Calculated properties

Formula, Symmetry, Functional, Independent-particle birefringence Δn in the long-wavelength limit, Index of refraction n(λ → ∞) at the independent-particle level
Mg2AsI6Br, "C2/m, monoclinic", "r²SCAN with independent particles and HSE06's gap, at long wavelengths", 0.154, 2.20